DFT results

- ScCoSn$_{2}$ (Cmcm, #63): DFT (r2SCAN) occupation n_3d per Sc atom 1.9, mean energy of the filled scandium 3d states measured from the Fermi level -2.11 eV, occupation n_3d per Co atom 8.1, mean energy of the filled cobalt 3d states measured from the Fermi level -1.66 eV, occupation n_5s per Sn atom 1.4, mean energy of the filled tin 5s states measured from the Fermi level -8.14 eV
- Zr$_{3}$Ir$_{2}$Sn$_{3}$ (P$\bar{6}$2m, #189): DFT (r2SCAN) occupation n_4d per Zr atom 3.1, mean energy of the filled zirconium 4d states measured from the Fermi level -2.90 eV, occupation n_5d per Ir atom 8.0, mean energy of the filled iridium 5d states measured from the Fermi level -3.24 eV, occupation n_5s per Sn atom 1.4, mean energy of the filled tin 5s states measured from the Fermi level -8.01 eV
- CuScW$_{2}$O$_{8}$ (C2/c, #15): DFT (r2SCAN) occupation n_2p per O atom 4.9, VBM-referenced center of mass of the occupied O 2p partial DOS -5.17 eV
- Pd15PtBi4 (P4/mmm): DFT (r2SCAN) occupation n_6p per Bi atom 2.9, mean energy of the filled bismuth 6p states measured from the Fermi level -4.65 eV
- ZnAs$_{2}$ (P4$_{3}$2$_{1}$2, #96): DFT (r2SCAN) occupation n_3d per Zn atom 10, VBM-referenced center of mass of the occupied Zn 3d partial DOS -6.78 eV, occupation n_4s per As atom 1.7, VBM-referenced center of mass of the occupied As 4s partial DOS -10.79 eV, occupation n_4p per As atom 3.8, VBM-referenced center of mass of the occupied As 4p partial DOS -2.95 eV
- Sc$_{2}$TiIr$_{3}$ (P4/mmm, #123): DFT (r2SCAN) occupation n_3d per Sc atom 1.9, mean energy of the filled scandium 3d states measured from the Fermi level -2.97 eV, occupation n_3d per Ti atom 2.8, mean energy of the filled titanium 3d states measured from the Fermi level -3.44 eV, occupation n_5d per Ir atom 8.0, mean energy of the filled iridium 5d states measured from the Fermi level -3.35 eV
- Ba$_{4}$RhSbO$_{8}$ (Cmmm, #65): DFT (r2SCAN) occupation n_5p per Ba atom 5.9, VBM-referenced center of mass of the occupied Ba 5p partial DOS -11.90 eV, occupation n_4d per Rh atom 7.3, VBM-referenced center of mass of the occupied Rh 4d partial DOS -2.25 eV, occupation n_5s per Sb atom 0.7, VBM-referenced center of mass of the occupied Sb 5s partial DOS -9.39 eV
- Ba$_{3}$Ti$_{2}$MoO$_{9}$ (C2/m, #12): r²SCAN+U occupation n_5p per Ba atom 5.9, VBM-referenced center of mass of the occupied Ba 5p partial DOS -11.39 eV, occupation n_3d per Ti atom 2.0, VBM-referenced center of mass of the occupied Ti 3d partial DOS -4.13 eV, occupation n_4d per Mo atom 3.8, VBM-referenced center of mass of the occupied Mo 4d partial DOS -3.88 eV
- Ga(NO$_{2}$)(NO$_{3}$)$_{4}$ (C2, #5): r²SCAN+rVV10 occupation n_4s per Ga atom 0.6, VBM-referenced center of mass of the occupied Ga 4s partial DOS -7.74 eV, occupation n_4p per Ga atom 0.9, VBM-referenced center of mass of the occupied Ga 4p partial DOS -6.63 eV, occupation n_2p per N atom 1.9, VBM-referenced center of mass of the occupied N 2p partial DOS -8.40 eV
- Er$_{7}$Ni$_{2}$Te$_{2}$ (Imm2, #44): DFT (r2SCAN) occupation n_5p per Te atom 4.5, mean energy of the filled tellurium 5p states measured from the Fermi level -4.10 eV
- CaLaPdPt (Amm2, #38): DFT (r2SCAN) occupation n_5d per La atom 2.2, mean energy of the filled lanthanum 5d states measured from the Fermi level -2.59 eV, occupation n_4f per La atom 0.2, mean energy of the filled lanthanum 4f states measured from the Fermi level -2.48 eV, occupation n_4d per Pd atom 9.4, mean energy of the filled palladium 4d states measured from the Fermi level -3.23 eV
- PtGeSi (P2$_{1}$/c, #14): DFT (r2SCAN) occupation n_3p per Si atom 2.5, mean energy of the filled silicon 3p states measured from the Fermi level -3.76 eV